| formula | system | functional | remark | result |
|---|---|---|---|---|
| reaction Mo(PhEt)2* → Mo(cyclo[C(CHCH3)CHCHCHCHCH])(PhEt)* + H* on Mo(110) precovered with 4.6 CN per nm² | 1.75 nm² cell, PhEt: ethylbenzene | harmonic transition-state theory on optB88-vdW//rev-vdW-DF2 | the same calculation in rev-vdW-DF2 missed its lab check on clean surfaces' barriers | log10 of the forward rate constant in s⁻¹ (200 °C) 7.2; log10 of the forward rate constant in s⁻¹ (300 °C) 8.2; log10 of the forward rate constant in s⁻¹ (400 °C) 8.9; log10 of the backward rate constant in s⁻¹ (300 °C, per site at unit coverages) 5.0 |
| CH$_{2}$NCCH* → CHCNCH* + H* on Ru(10-11) | - | harmonic transition-state theory on optB88-vdW//rev-vdW-DF2 | the same calculation in rev-vdW-DF2 missed its lab check on barriers | log10 of the forward rate constant in s⁻¹ (200 °C) 6.6; log10 of the forward rate constant in s⁻¹ (300 °C) 7.8; log10 of the forward rate constant in s⁻¹ (400 °C) 8.6; log10 of the backward rate constant in s⁻¹ (300 °C, per site at unit coverages) 7.7; log10 of the reaction probability per collision from the gas (300 °C) 0.0 |